* Ba3Ag2Au2In2 (Cm): r²SCAN N(E) within ~0.4 eV of EF 0.622 states/eV per atom, mixing energy relative to Ba3Au4In2 and Ba3Ag4In2 in the C2/m structure -2.480 meV atom⁻¹
* YZr3N4 (Pm-3m), Sc substituting for Zr, 1 in 12: r²SCAN N(E) within ~0.4 eV of EF 0.274 states/eV per atom
* Sc4GaTe2Se (P2/m), neutral tellurium vacancy (V_Te) (site 1 of 2), 32-atom cell: r²SCAN N(E) within ~0.4 eV of EF 0.434 states/eV per atom
* Ta3V4Sn (P4/mmm), neutral tin-on-vanadium antisite defect (Sn_V), 32-atom cell: HSEsol N(E) within ~0.4 eV of EF 0.741 states/eV per atom
* MgCu9In2 (C2/m), neutral indium-on-copper antisite defect (In_Cu) (site 3 of 3), 36-atom cell: HSEsol N(E) within ~0.4 eV of EF 0.295 states/eV per atom
* BaCa3Al8 (Cm), neutral aluminum vacancy (V_Al) (site 1 of 6), 36-atom cell: GGA-PBEsol N(E) within ~0.4 eV of EF 0.513 states/eV per atom
* sudovikovite (platinum diselenide), indium substitutional on platinum (In_Pt), 1 in 9: r²SCAN+D3(BJ) N(E) within ~0.4 eV of EF 0.209 states/eV per atom
* Sc7RuN8 (P4/mmm), far pair: LDA N(E) within ~0.4 eV of EF 0.268 states/eV per atom
* Cu3Zn (C2/m), neutral Cu vacancy (site 2 of 3), 32-atom cell: r²SCAN N(E) within ~0.4 eV of EF 0.257 states/eV per atom
* TaNb2Ag6 (R-3m): HSE06 N(E) within ~0.4 eV of EF 0.256 states/eV per atom, mixing energy relative to NbAg2 and TaAg2 in the P6/mmm structure -0.473 meV atom⁻¹
* Ba2Sr4Bi3O2 (I4/mmm): WC N(E) within ~0.4 eV of EF 0.573 states/eV per atom
* K2TiNbO6 (P4mm), neutral O vacancy (site 4 of 4), 30-atom cell: GGA-PBEsol N(E) within ~0.4 eV of EF 0.317 states/eV per atom, total spin magnetic moment of the cell 0.000 Bohr magnetons, highest spin moment of any atom 0.000 Bohr magnetons